| crystal | case | method | remark | integrated IR absorption intensity per cell, summed over both in-plane polarisations [km/mol] |
|---|---|---|---|---|
| Si(001)-(2×1) slab with the remaining surface sites passivated by hydrogen | band of the antisymmetric deformation of SiH3 bonded to Si (mixed with the antisymmetric deformation of SiH3 bonded to Ge; 2 modes per cell) at the reacting site after the step Si2H6(g) → SiH3* + SiH3* (at neighbouring atoms of two dimers in one row (bare Si and bare Ge)), cell covering 2.4 square nanometres | DFT (PBEsol) | not checked against measurements; the product may have lower forms; rough, from few k-points | 98 |